Calculated properties

Crystal  Space group  System  Theory  Remark  Result
1H-CaAlSi  P-6m2  (0001) surface, ending in Ca over AlSi  DFT-r2SCAN  -  electron work function 3.14 eV
tetragonal Zn4RuY2  P4/nmm, no. 129  (110) facet, outermost layer a half-occupied layer of YZn2, subsurface Zn  DFT-r2SCAN  -  directionally averaged tensile surface stress 0.7 N/m
bixbyite scandium(III) oxide  -  F(O)–V(Sc) center  DFT-HSE06  the host may rearrange around F_O–v_Sc(+2); the host may rearrange around v_Sc(+1)  binding energy of the complex (energy cost of separating the pair) for (F(O)–V(Sc))•• from F(O)• + V(Sc)• 0.60 eV
beta-PbO2  P42/mnm  (100) surface, ending in O over Pb  DFT-r2SCAN  -  surface energy σ 0.95 J/m²
orthorhombic IrY3  Pnma, no. 62  -  DFT-r2SCAN  -  first-neighbor distance r(Y–Ir) 2.74 Å
Cu2Al2Te3S  C2  interstitial H, in the growth that favours it most  r2SCAN+rVV10 with HSE06 band edges  -  formation energy at the VBM for charge state +1 1.19 eV; formation energy at the VBM for charge state 0 2.02 eV; formation energy at the VBM for charge state -1 2.30 eV
Ba4YCo3O12  C2/m  (110) surface, ending in Ba over O and, on the other side, ending in Y over Ba  DFT-r2SCAN  -  mean E_surf 1.16 J/m²; azimuthally averaged mean surface stress (tensile > 0) 1.2 N/m
cristobalite-like germanium(IV) selenide  I-42d, no. 122  V(Se) defect, Δμ at the growth limit of lowest defect ΔH_f  r2SCAN+rVV10 with HSE06 band edges  -  formation energy at the VBM for charge state +2 0.73 eV; formation energy at the VBM for charge state +1 1.51 eV; formation energy at the VBM for charge state 0 1.06 eV; formation energy at the VBM for charge state -1 2.43 eV; formation energy at the VBM for charge state -2 3.98 eV
rhombohedral Nb6SrK2Cl18  R-3, no. 148  (01-12) facet, outermost layer Cl, subsurface K, 2 Cl and Nb, from the bulk band edges  DFT-r2SCAN  -  electron affinity 3.80 eV
Co1−xPtx (x = 0.746)  Fm-3m, no. 225  randomly mixed alloy  DFT-r2SCAN  -  heat of mixing -87.0 meV per atom; alloy interaction parameter -0.459 eV per shared site; net spin moment m_s 0.78 μ_B/atom; mass density 18.44 g/cm³; volume expansion relative to Vegard's rule 2.8 %
B-tantalum(V) oxide  -  Au(Ta) defect, Δμ at the growth limit of lowest defect ΔH_f  r2SCAN with HSE06 band edges  -  energy of defect formation with the Fermi level at the gap centre 4.23 eV
tetragonal ZnLaSbO  P4/nmm, no. 129  (101) facet, outermost layer Sb, subsurface ZnO, from the bulk band edges  DFT-HSE06  -  E_vac − E_VBM 4.42 eV
Ag2AlBSe4  I-4  Be on B's site  r2SCAN with HSE06 band edges  -  trap level E_t − E_v (0/-) 0.12 eV; trap depth E_c − E_t (0/-) 2.24 eV
Cu3Sb0.25Fe0.75S4  I-42m, no. 121  randomly mixed alloy  DFT-r2SCAN  -  formation energy from the elements -0.39 eV atom⁻¹
monoclinic Al2CaSiO6  Cc, no. 9  Mg(Al) defect, under growth conditions most conducive to the defect, on the 4a site at (0.01, 0.41, 0.52)  r2SCAN with HSE06 band edges  -  formation energy at the VBM for charge state +1 2.51 eV; formation energy at the VBM for charge state 0 1.84 eV; formation energy at the VBM for charge state -1 3.10 eV
orthorhombic silicon dioxide (SiO2)  C2221, no. 20  Al(Si) defect  r2SCAN with HSE06 band edges  further charges may be stable  trap level E_t − E_v (0/-) 2.74 eV; trap depth E_c − E_t (0/-) 4.75 eV